Computed values

HSE gives an O vacancy with added S near the interface of amorphous SiO2 on amorphous InGaZnO4 (0.8 Å into the amorphous InGaZnO4 from interface 1) (remark: one site in one model; the passivant doesn't stay bonded at the defect; its depth differs with its charge; this method missed its lab check) an isotropic hyperfine coupling constant A_iso of the 33S nucleus with the most spin density, charge state +5 of 41.5 MHz.